Simulation summary

formula  symmetry  system  measured  functional  result
HfNi2ZnAl4  I4/mmm  -  -  r2SCAN  crystallographic density Dx 6.86 g/cm3; energy relative to competing phases 41 meV atom⁻¹; cohesion energy 4.47 eV per atom; density of states at the Fermi level 0.38 per eV per atom
IrRhB  No. 62  -  -  r2SCAN  crystallographic density Dx 14.41 g/cm3; energy relative to competing phases 14 meV atom⁻¹; cohesion energy 6.53 eV per atom; density of states at the Fermi level 0.48 per eV per atom
NiVP  No. 62  -  -  r2SCAN  crystallographic density Dx 6.67 g/cm3; energy relative to competing phases -38 meV atom⁻¹; cohesion energy 5.07 eV per atom; density of states at the Fermi level 0.50 per eV per atom
AlYTeO6  No. 163  -  -  r2SCAN  crystallographic density Dx 5.28 g/cm3; energy relative to competing phases -11 meV atom⁻¹; cohesion energy 5.60 eV per atom
Al3AgCa3Ge2  No. 189  -  -  r2SCAN  crystallographic density Dx 4.00 g/cm3; energy relative to competing phases -25 meV atom⁻¹; cohesion energy 3.62 eV per atom; density of states at the Fermi level 0.16 per eV per atom
Mg2Zn3SeS4  I-4m2  -  -  r2SCAN  crystallographic density Dx 3.51 g/cm3; energy relative to competing phases 41 meV atom⁻¹; cohesion energy 3.41 eV per atom
Be2TaB2  No. 139  -  -  r2SCAN  crystallographic density Dx 8.52 g/cm3; energy relative to competing phases 50 meV atom⁻¹; cohesion energy 5.98 eV per atom; density of states at the Fermi level 0.27 per eV per atom
La2ZnNiO6  P21/c  no spin  -  r2SCAN+U  crystallographic density Dx 7.18 g/cm3
Li2ZnCl4  Pnma  -  -  r2SCAN  crystallographic density Dx 2.57 g/cm3; energy relative to competing phases -3 meV atom⁻¹; cohesion energy 3.17 eV per atom
InNb2Ta  No. 65  -  -  r2SCAN  crystallographic density Dx 10.60 g/cm3; energy relative to competing phases 52 meV atom⁻¹; cohesion energy 5.83 eV per atom; density of states at the Fermi level 0.83 per eV per atom
yavapaiite-type BaTiP2O8  -  -  -  r2SCAN+U  crystallographic density Dx 3.74 g/cm3; energy relative to competing phases -33 meV atom⁻¹
TiHfSb  No. 62  -  -  r2SCAN  crystallographic density Dx 9.55 g/cm3; energy relative to competing phases -38 meV atom⁻¹; cohesion energy 5.12 eV per atom; density of states at the Fermi level 0.55 per eV per atom
ScLiTeSe  No. 156  -  -  r2SCAN  crystallographic density Dx 4.19 g/cm3; energy relative to competing phases 51 meV atom⁻¹; cohesion energy 4.16 eV per atom
CuPt2Sr2  No. 71  -  -  r2SCAN  crystallographic density Dx 9.20 g/cm3; energy relative to competing phases -2 meV atom⁻¹; cohesion energy 4.49 eV per atom; density of states at the Fermi level 0.31 per eV per atom
TiSe5  No. 63  -  -  vdW-DF3-opt2  crystallographic density Dx 5.11 g/cm3; energy relative to competing phases -12 meV atom⁻¹; density of states at the Fermi level 0.01 per eV per atom
MgSn2O5  Cmcm  -  -  r2SCAN  crystallographic density Dx 5.46 g/cm3; energy relative to competing phases 57 meV atom⁻¹; cohesion energy 4.90 eV per atom
AgSc2Si2  No. 127  -  -  PBEsol  crystallographic density Dx 4.88 g/cm3; energy relative to competing phases 18 meV atom⁻¹; density of states at the Fermi level 0.54 per eV per atom
B8 AlP  -  -  AlP (F-43m): cohesive energy 197.6 kcal/mol (atomization energy per formula unit); AlP (cubic, F-43m): density 2.4 g/cm³ (300 K)  r2SCAN  crystallographic density Dx 3.01 g/cm3; energy relative to competing phases 309 meV atom⁻¹; cohesion energy 3.92 eV per atom; density of states at the Fermi level 0.10 per eV per atom
CdDyCsTe3  No. 63  -  density 5.956 g/cm³ (orthorhombic, X-ray density)  HSEsol  crystallographic density Dx 5.98 g/cm3; energy relative to competing phases -14 meV atom⁻¹
NaCl-type PaAs  -  -  -  r2SCAN  crystallographic density Dx 10.53 g/cm3; cohesion energy 5.77 eV per atom; density of states at the Fermi level 0.81 per eV per atom
In2S3  I41md  -  In2S3 (I41/amd): cohesive energy 3.45 eV per atom (heats of formation); In2S3 (β, I41/amd): density 4.63 g/cm³ (300 K)  r2SCAN+rVV10  crystallographic density Dx 3.63 g/cm3; energy relative to competing phases 108 meV atom⁻¹; cohesion energy 3.57 eV per atom
Zr4SiC2  No. 194  -  -  r2SCAN  crystallographic density Dx 5.92 g/cm3; energy relative to competing phases 178 meV atom⁻¹; cohesion energy 6.86 eV per atom; density of states at the Fermi level 0.43 per eV per atom
L10 PtCr  -  -  -  r2SCAN+rVV10  crystallographic density Dx 14.51 g/cm3; energy relative to competing phases -155 meV atom⁻¹; cohesion energy 5.37 eV per atom; density of states at the Fermi level 0.53 per eV per atom
Zr7Sr2O16  No. 148  -  -  r2SCAN  crystallographic density Dx 5.57 g/cm3; energy relative to competing phases -5 meV atom⁻¹; cohesion energy 7.24 eV per atom
AlNiCo3Ge3  No. 146  -  -  r2SCAN  crystallographic density Dx 8.33 g/cm3; energy relative to competing phases 65 meV atom⁻¹; cohesion energy 4.45 eV per atom; density of states at the Fermi level 0.16 per eV per atom
TiSm3Sb5  No. 193  -  -  r2SCAN  crystallographic density Dx 7.78 g/cm3; energy relative to competing phases 58 meV atom⁻¹; density of states at the Fermi level 0.35 per eV per atom
TiVSnC  P-3m1  -  -  r2SCAN+rVV10  crystallographic density Dx 6.79 g/cm3; energy relative to competing phases 11 meV atom⁻¹; cohesion energy 5.88 eV per atom; density of states at the Fermi level 0.45 per eV per atom
Ho3O4I  Cmcm  -  -  r2SCAN  crystallographic density Dx 8.15 g/cm3; energy relative to competing phases 20 meV atom⁻¹
MnP-type ZrTe  No. 62  -  -  r2SCAN+rVV10  crystallographic density Dx 7.42 g/cm3; energy relative to competing phases 32 meV atom⁻¹; cohesion energy 5.28 eV per atom; density of states at the Fermi level 0.37 per eV per atom